SCAN predicts that a sheet of C (remark: without LO-TO splitting) has a highest Γ-point phonon frequency of 1591 cm-1.
PBE+D3(BJ) predicts that hexagonal NbWS2Se2 in P-6m2, #187 (+1.5% strain applied along the [0001] axis) has an average Poisson strain of -0.063 %.
SCAN gives monoclinic Pb3ZrTi2O9 in Pm, #6 a calculated energy band gap of 2.42 eV.
PBEsol predicts that trigonal HgZn2SeTe2 in P3m1, #156 (pressurized to 4 GPa) (remark: without LO-TO splitting) has a highest Γ-point phonon frequency of 209 cm-1.
rev-vdW-DF2 gives monoclinic Ge4SSe3 in P21, #4 a me* of 0.24 mₑ.
MACE-MPA-0 (machine-learned potential) predicts that orthorhombic PtTi3Si4 in Amm2, #38 has a volume per atom of 14.3 Å³ per atom.
rVV10 gives trigonal GeBi4Te7 in P-3m1, #164 (pressurized to 2 GPa) a volume per atom of 33.1 Å³ per atom.
r2SCAN gives tetragonal Mn2Co2N in P4/mmm, #123 a total magnetic moment per atom of 1.91 μB per atom.